DFT results

Q: What does r²SCAN give for PtMn₂MoN (#123)?
A: The 4d-projected electron count per Mo site in the occupied bands is 5.1, the E_F-referenced center of mass of the occupied Mo 4d partial DOS is -2.95 eV, the 3d-projected electron count per Mn site in the occupied bands is 5.5, the E_F-referenced center of mass of the occupied Mn 3d partial DOS is -3.21 eV, the 5d-projected electron count per Pt site in the occupied bands is 9.0 and the E_F-referenced center of mass of the occupied Pt 5d partial DOS is -3.64 eV.

Task: estimate the r²SCAN+rVV10 result for La₆As₂P₃Te (#12).
Answer: 5d-projected electron count per La site in the occupied bands 1.9, 4f-projected electron count per La site in the occupied bands 0.2, E_F-referenced center of mass of the occupied La 4f partial DOS -1.98 eV, 4s-projected electron count per As site in the occupied bands 1.5, E_F-referenced center of mass of the occupied As 4s partial DOS -10.11 eV and 4p-projected electron count per As site in the occupied bands 3.8

Task: estimate the r²SCAN result for Ga₄Zn₃AuY₂ (#115).
Answer: 4d-projected electron count per Y site in the occupied bands 2.3, E_F-referenced center of mass of the occupied Y 4d partial DOS -2.32 eV, 5d-projected electron count per Au site in the occupied bands 9.5, E_F-referenced center of mass of the occupied Au 5d partial DOS -5.26 eV, 3d-projected electron count per Zn site in the occupied bands 9.9 and E_F-referenced center of mass of the occupied Zn 3d partial DOS -7.77 eV

Q: What does r²SCAN give for Zr4SbAs2P (P-6m2)?
A: The 4s-projected electron count per As site in the occupied bands is 1.5, the E_F-referenced center of mass of the occupied As 4s partial DOS is -12.07 eV, the 4p-projected electron count per As site in the occupied bands is 3.7, the E_F-referenced center of mass of the occupied As 4p partial DOS is -4.12 eV, the 3p-projected electron count per P site in the occupied bands is 3.9 and the E_F-referenced center of mass of the occupied P 3p partial DOS is -3.51 eV.

Task: estimate the r²SCAN+rVV10 result for GaBa₄I₂Br (#10).
Answer: 5p-projected electron count per I site in the occupied bands 5.7, E_F-referenced center of mass of the occupied I 5p partial DOS -5.22 eV, 4p-projected electron count per Br site in the occupied bands 5.8 and E_F-referenced center of mass of the occupied Br 4p partial DOS -6.04 eV

Task: estimate the r²SCAN result for BiAl₂Ga₄ (#12).
Answer: 6s-projected electron count per Bi site in the occupied bands 1.8, E_F-referenced center of mass of the occupied Bi 6s partial DOS -10.43 eV, 6p-projected electron count per Bi site in the occupied bands 2.7 and E_F-referenced center of mass of the occupied Bi 6p partial DOS -3.09 eV

Task: estimate the r²SCAN result for In₄CuLa₅ (#123).
Answer: 5s-projected electron count per In site in the occupied bands 1.2, E_F-referenced center of mass of the occupied In 5s partial DOS -5.29 eV, 5p-projected electron count per In site in the occupied bands 2.0 and E_F-referenced center of mass of the occupied In 5p partial DOS -1.42 eV

Task: estimate the r²SCAN+rVV10 result for C₁₆H₁₄CuN₈ (#14).
Answer: 1s-projected electron count per H site in the occupied bands 0.7 and occupied H 1s band center relative to the valence band maximum -5.83 eV

Task: estimate the r²SCAN+rVV10 result for ThSe₂Cl₂ (#12).
Answer: 6d-projected electron count per Th site in the occupied bands 2.2, 5f-projected electron count per Th site in the occupied bands 0.6, occupied Th 5f band center relative to the valence band maximum -2.32 eV, 4p-projected electron count per Se site in the occupied bands 4.2, occupied Se 4p band center relative to the valence band maximum -2.33 eV and 3p-projected electron count per Cl site in the occupied bands 5.3

Q: What does r²SCAN+rVV10 give for PdSeICl (#2)?
A: The 4d-projected electron count per Pd site in the occupied bands is 8.9, the occupied Pd 4d band center relative to the valence band maximum is -2.58 eV, the 4p-projected electron count per Se site in the occupied bands is 4.0, the occupied Se 4p band center relative to the valence band maximum is -4.06 eV, the 5p-projected electron count per I site in the occupied bands is 5.0 and the occupied I 5p band center relative to the valence band maximum is -2.07 eV.

Q: What does r²SCAN give for AuSr₂O₂F (#166)?
A: The 5d-projected electron count per Au site in the occupied bands is 9.4, the occupied Au 5d band center relative to the valence band maximum is -2.45 eV, the 2p-projected electron count per O site in the occupied bands is 5.2, the occupied O 2p band center relative to the valence band maximum is -2.09 eV, the 2p-projected electron count per F site in the occupied bands is 5.8 and the occupied F 2p band center relative to the valence band maximum is -4.43 eV.

Q: What does r²SCAN+rVV10 give for C20H15AuN2Sn (C2/c)?
A: The 5s-projected electron count per Sn site in the occupied bands is 1.0, the occupied Sn 5s band center relative to the valence band maximum is -6.66 eV, the 5p-projected electron count per Sn site in the occupied bands is 1.6, the occupied Sn 5p band center relative to the valence band maximum is -3.09 eV, the 2p-projected electron count per C site in the occupied bands is 2.9 and the occupied C 2p band center relative to the valence band maximum is -3.79 eV.

Task: estimate the r²SCAN result for InSc₂Sb (#119).
Answer: 3d-projected electron count per Sc site in the occupied bands 1.9, E_F-referenced center of mass of the occupied Sc 3d partial DOS -1.71 eV, 5s-projected electron count per In site in the occupied bands 1.3, E_F-referenced center of mass of the occupied In 5s partial DOS -5.44 eV, 5p-projected electron count per In site in the occupied bands 2.4 and E_F-referenced center of mass of the occupied In 5p partial DOS -2.37 eV

Task: estimate the r²SCAN result for Co₂Y₆Sb (#71).
Answer: 4d-projected electron count per Y site in the occupied bands 2.1, E_F-referenced center of mass of the occupied Y 4d partial DOS -1.56 eV, 3d-projected electron count per Co site in the occupied bands 7.9, E_F-referenced center of mass of the occupied Co 3d partial DOS -1.82 eV, 5s-projected electron count per Sb site in the occupied bands 1.5 and E_F-referenced center of mass of the occupied Sb 5s partial DOS -10.04 eV

Q: What does r²SCAN give for Ga₃Pt₄Ca₂Sb (#115)?
A: The 5s-projected electron count per Sb site in the occupied bands is 1.6, the E_F-referenced center of mass of the occupied Sb 5s partial DOS is -10.30 eV, the 5p-projected electron count per Sb site in the occupied bands is 3.5 and the E_F-referenced center of mass of the occupied Sb 5p partial DOS is -4.24 eV.

Task: estimate the r²SCAN+U result for Mn₂CaO₄ (#62).
Answer: 3d-projected electron count per Mn site in the occupied bands 4.9, occupied Mn 3d band center relative to the valence band maximum -4.20 eV, 2p-projected electron count per O site in the occupied bands 5.2 and occupied O 2p band center relative to the valence band maximum -3.92 eV